Within PBE+D3(BJ), HgGaTe2 in P-6m2 (on the lattice of InGaTe2) is found to have a DOS within ~0.2 eV of EF of 0.466 states/eV per atom.
Within rev-vdW-DF2, PbSnBr4 in P4/nmm (remark: doubtful: it includes the strain energy of another functional's geometry) is found to have a heat of formation of -0.9 eV/atom.
Within HSEsol, B2NAs in P-4m2 (-1.5% uniaxial strain along [001]) is found to have a calculated smallest valence-to-conduction band gap at the same k-point of 0.624 eV.
barium iron tantalate in P4/mmm (-1.2% uniaxial strain along [100]) was studied in DFT-PBE (remark: not the ground state), where its volume per atom equals 14 Å3/atom.
MnP-type platinum monogermanide (+1% biaxial strain in the (001) plane, other dimensions held) was studied in DFT-PBEsol, where its mean NN distance equals 2.494 Å, its minimum first-shell coordination distance d_min of Ge equals 2.494 Å and its distance from Ge to its farthest first-shell neighbor equals 2.687 Å.
Within HSE06@PBE, KNaSeO4 in P-3m1 is found to have a calculated band gap of 5.6 eV.
Ga3Nb3N8 in Pm (-1% biaxial strain in the (100) plane) was studied in DFT-PBE, where its volume per atom equals 14 Å3/atom.
YReRu2Si2 in Cmmm was studied in SevenNet-0 (machine-learned potential), where its isotropic shear modulus μ (Hill approximation) equals 49.01 GPa, its modulus of elasticity (Hill average) equals 135.2 GPa, its Poisson's ratio (Hill) equals 0.379, its longitudinal sound speed in the polycrystalline material equals 5.285 km s⁻¹, its vt (polycrystal) equals 2.335 km s⁻¹ and its Debye temperature from elastic wave velocities equals 308.7 K.
TiVO4 in Cmmm (+1.6% biaxial strain in the (100) plane) was studied in PBE+U, where its max. atomic spin moment ms equals 0.988 μB.
α-SnO in P4/nmm was studied in rVV10, where its bulk modulus B equals 39 GPa. In experiments on SnO (P4/nmm), the bulk modulus is 35 GPa.
Within HSE06@PBE, a freestanding sheet of ZrSnS4 (+0.5% biaxial strain in its plane) is found to have a valence band maximum below the vacuum level of 7.2 eV.
W4Mo2Ir3Ag3 in Pm (-1% biaxial strain in the (001) plane) was studied in DFT-r2SCAN, where its distance from Ag to its farthest first-shell neighbor equals 2.868 Å and its (001) out-of-plane strain equals 0.870 %.